Calculated properties

1. SrIn2P2 (space group R-3m): r²SCAN+rVV10 shear modulus μ 37.6 GPa, Young modulus 93.0 GPa, Poisson's ratio 0.24, density ρ 4.83 g/cm3, bulk modulus B 58.9 GPa, universal anisotropy factor AU 0.66